First-principles data

Q: What does HSE06 on r2SCAN+rVV10 geometries give for a free-standing (001) film of 6 cation layers cut from monoclinic (P21/c) Hf0.5Zr0.5O2 (Hf and Zr in alternate planes, bare) (remark: this method missed its lab check; the k-mesh can miss a band edge)?
A: The ionisation energy I from bulk E_v at the face with higher E_vac is 8.43 eV and the IP (bulk VBM, lower-vacuum-level side) is 8.33 eV.

Q: What does one-shot HSE06 on r2SCAN+rVV10 orbitals and geometries give for an M-phase (P21/c) HfO2 (-111) film with 5 layers of metal ions and vacuum on both sides (with 3 NH3 taken up on each face per 44 Å² cell) (remark: this method missed its lab check; sensitive to the arrangement of H; the k-mesh can miss a band edge)?
A: The mean bulk-based ionization potential (IP) of the top and bottom surfaces is 5.21 eV.

Task: estimate the r2SCAN+rVV10 result for an unsupported 8-cation-layer (011) slab cleaved from ferroelectric o-ZrO2 (Pca21) (polar axis c, with 1 × (O replaced by N on the positive face and O replaced by F on the negative face) per 38 Å² cell) (remark: not checked against measurements; the k-mesh can miss a band edge).
Answer: ionisation potential at the positive polar surface 6.08 eV, ionisation potential at the negatively polarised face 6.11 eV, electron affinity of the positive polar surface 2.24 eV, EA (negative polar face) 2.27 eV and calculated band gap E_g (counting any surface states) 3.84 eV